Computed values

| crystal | space group | system | theory | calculated band gap [eV] |
|---|---|---|---|---|
| dolomite-type CaSn(BO3)2 | - | - | HSE06 | 6.0 |
| C15 TiFe2 | Fd-3m | - | r2SCAN | 0.0 |
| Li2Pd | I4/mmm | - | r2SCAN | 0.0 |
| Li2BeSiS4 | I-4 | - | HSE06 | 4.2 |
| ThOsPO | P4/nmm | - | r2SCAN | 0.0 |
| scheelite-type AgReO4 | - | - | G0W0 with spin-orbit coupling | 4.1 |
| K3H5P4O14 | C2/c | - | r2SCAN | 6.2 |
| InSiHS | P21/m | - | r2SCAN+rVV10 | 1.1 |
| Tc6RuRh | Pmm2 | - | r2SCAN | 0.0 |
| KCu2As | P4/nmm | - | HSE06 with spin-orbit coupling | 1.1 |
| Cs3AsO4 | I-42m | - | HSE06 | 4.8 |
| Mg5CdTe2O12 | P1 | - | PBE0 | 5.2 |
| HfNiH3 | Cmcm | - | r2SCAN | 0.0 |
| MgPd2Cu | Fm-3m | - | r2SCAN | 0.0 |
| RbPt2Se3 | R-3m | - | GW (G0W0 from r2SCAN) | 1.8 |
| NaVWO6 | Cm | start: r²SCAN | GW (G0W0 from r2SCAN) | 5.1 |